Computed values

We ran MVS on NaCaLuF6 in P3 and found that its mean electron mass is 0.56 m_e.
When La2LuSn2 in Immm is calculated with OFR2, the density of states within about 0.2 eV of the Fermi level is 0.884 states/eV per atom.
We ran MACE-MPA-0 (machine-learned potential) on Cu2FeGaSe4 in I-42m, tetragonal and found that its shear modulus (Hill average) is 21.63 GPa, its Young's modulus (Hill average) is 58.13 GPa, its elastic constant C11 is 80.91 GPa, its elastic constant C12 is 54.27 GPa, its elastic constant C13 is 53.08 GPa and its elastic constant C33 is 76.20 GPa.
When CuSn2 in Fm-3m, cubic (cell parameters taken from IrSn2) is calculated with v2-sregTM (remark: doubtful), the density of states within about 0.2 eV of the Fermi level is 0.460 states/eV per atom and the mean Fermi velocity is 11.17 10⁵ m/s.
We ran WC on YPd2Tl3 in P6/mmm, hexagonal and found that its calculated band gap is 0.0 eV.
When Ca2SnN2 in C2/m (on the lattice of Ca2FeN2) is calculated with LDA (remark: doubtful: the average over energy may be far from the value at the Fermi level itself, and can even change the other way), the density of states within about 0.2 eV of the Fermi level is 0.142 states/eV per atom.
When Zn2Hg2SSe3 in P3m1 is calculated with PET-MAD-S 1.6 (machine-learned potential) (remark: without LO-TO splitting), the top optical phonon is 297 cm-1.
We ran HSE12s on SrMgAl4 in F-43m, cubic and found that its density of states within about 0.2 eV of the Fermi level is 0.464 states/eV per atom.